{"compound": "CdLi2Ge", "space_group": "Fm-3m, #225", "system": "neutral vacant Cd site, 32-atom cell", "method": "PBEsol", "average DOS within approximately ±0.4 eV of the Fermi level [states/eV per atom]": 0.325}
{"compound": "CuLa3", "space_group": "Pnma, #62", "method": "BEEF-vdW", "average DOS within approximately ±0.4 eV of the Fermi level [states/eV per atom]": 1.409}
{"compound": "AlPt4Sr2Si3", "space_group": "C222, #21", "system": "Eu-on-Sr substitution, 1 in 6", "method": "r²SCAN", "average DOS within approximately ±0.4 eV of the Fermi level [states/eV per atom]": 0.668, "spin polarisation of the electronic states near the Fermi level [%]": 25.37, "total spin magnetic moment of the cell [μ_B]": 6.925, "largest local spin magnetic moment μ_spin [μ_B]": 6.764}
{"compound": "Ti2SiGe3", "space_group": "C222, #21", "method": "HSE06", "average DOS within approximately ±0.4 eV of the Fermi level [states/eV per atom]": 0.297}